Simulation summary

YAlN2 [R3m]
functional: PBE
volume: 14.4 Å³/atom